When a 2D form of PtSSe [Pm] (N = 2 layers) is calculated with DFT (PBEsol), the conduction band minimum below the vacuum level is 4.67 eV.

When LaCdGa$_{2}$Al$_{4}$ [P4/mmm] is calculated with rSCAN, the electronic density of states near the Fermi level (within about 0.4 eV) is 0.337 states/eV per atom.

We ran DFT-LDA on Ca$_{2}$PdPtIn [C2] (remark: doubtful: it includes the strain energy of another functional's geometry) and found that its mixing enthalpy with respect to C2/c Ca$_{2}$Pt$_{2}$In and C2/c Ca$_{2}$Pd$_{2}$In is -3.408 meV/atom.

We ran hybrid DFT (HSE06) on In substituting for Si (next to 4 Ge, 5 Si, 3 Ta and 2 Ti) in Ti2Ta2Ge3Si5 [C2] (1 in 10) and found that its electronic density of states near the Fermi level (within about 0.4 eV) is 0.226 states/eV per atom.

When Lu$_{2}$MoO$_{6}$(1 0 1) [I$\bar{4}$2m] (slab thickness = 3.9 Å) is calculated with DFT (r2SCAN), the ionisation energy is 6.86 eV.

When D019 MoIr$_{3}$ is calculated with optB88-vdW, the electronic density of states near the Fermi level (within about 0.4 eV) is 0.647 states/eV per atom.

When ZrCuGa(11$\bar{2}$0) [P$\bar{6}$m2] (slab thickness = 10.4 Å) is calculated with HISS, the work function Φ is 4.31 eV.

When the (11-20) surface of MgCd2ZnSe4 [P3m1] (8.4 Å film) is calculated with r2SCAN+D3(BJ) (remark: doubtful: it includes the strain energy of another functional's geometry), the surface energy per unit area is 0.46 J/m^2.

We ran DFT (r2SCAN) on RhPt$_{4}$Al$_{5}$(1 0 1) [P4/m] (slab thickness = 8.5 Å) and found that its work function Φ is 4.51 eV.

We ran PET-MAD-S 1.6 (machine-learned potential) on Ir$_{4}$Bi$_{3}$SbSe$_{4}$ [R3] and found that its formation energy is -0.38 eV/atom.

We ran hybrid DFT (HSE06) on Ta$_{2}$Co$_{3}$Si [P6$_{3}$/mmc] (remark: doubtful: it includes the strain energy of another functional's geometry) and found that its formation energy is -0.17 eV/atom.

We ran r2SCAN+SOC on a silver dopant on a copper site (Ag$_{\mathrm{Cu}}$) (next to 4 Cu, 4 Mg and 4 Pd) in Mg$_{2}$Pd$_{3}$Cu$_{3}$ [Pmmm] (1/12 substitution) (remark: doubtful: it includes the strain energy of another functional's geometry) and found that its substitution energy E$_{sub}$ is -0.06 eV.

We ran PET-OMat-S (machine-learned potential) on Mg$_{4}$SnTeSe$_{4}$ [Cm] (remark: doubtful: the cell and its end members may not have kept one structure) and found that its mixing enthalpy with respect to Imm2 Mg$_{4}$SnTe$_{5}$ and Imm2 Mg$_{4}$SnSe$_{5}$ is 10.08 meV/atom.

We ran DFT (r2SCAN) on a thin (11$\bar{2}$0)-oriented layer of HgGeS (around 9 angstroms thick, outermost germanium swapped out for lead) and found that its calculated direct gap E$_{g}$,dir is 1.147 eV.

When a silicon dopant on a bismuth site (Si$_{\mathrm{Bi}}$) in InBi [P4/nmm] (25% Si-doped) is calculated with DFT (PBEsol), the electronic density of states near the Fermi level (within about 0.4 eV) is 0.472 states/eV per atom.

We ran hybrid DFT (HSE06) on a lithium dopant on a nickel site (Li$_{\mathrm{Ni}}$) in ZrNiAuAl [P$\bar{6}$m2] (1/8 substitution) and found that its substitution energy E$_{sub}$ is 0.89 eV.

We ran hybrid DFT (HSE06) on a neutral Mo vacancy in Ta3W3Mo [R3m] (28-atom cell, from the pure elements) (remark: doubtful: it includes the strain energy of another functional's geometry) and found that its formation energy is 5.42 eV.

When a thin (100)-oriented layer of Ba$_{2}$CdB$_{2}$O$_{6}$ (around 8 angstroms thick, outermost barium swapped out for calcium) is calculated with EV93, the ionisation energy is 4.85 eV.

We ran DFT (r2SCAN) on Nb$_{6}$WPt [I4/mmm] and found that its V/N is 17.3 Å^3/atom.

We ran SevenNet-l3i5+D3(BJ) (machine-learned potential) on a neutral tin vacancy (V$_{\mathrm{Sn}}$) (site 1 of 3) in CdSnO$_{2}$ [P1] (24-site supercell, all Δμ = 0 relative to the elemental phases) and found that its formation energy is 4.13 eV.

When Bi substituting for S in Zr5S2Se8 [P-1] (1 in 4) is calculated with r2SCAN+D3(BJ), the substitution energy E$_{sub}$ is 3.41 eV.

When the (100) surface of YPt5Al2 [I4/mmm] (6.1 Å film) is calculated with hybrid DFT (HSE06), the work function Φ is 4.38 eV.

We ran DFT (PBEsol) on a lead dopant on an antimony site (Pb$_{\mathrm{Sb}}$) in LiCu$_{2}$SbSe$_{4}$ [I$\bar{4}$2m] (1/4 substitution) and found that its substitution energy E$_{sub}$ is -0.02 eV.

When VSnS$_{3}$Se [Ima2] is calculated with DFT (r2SCAN), the unit cell dimension a is 7.668 Å, the b is 10.37 Å and the lattice constant c is 6.728 Å.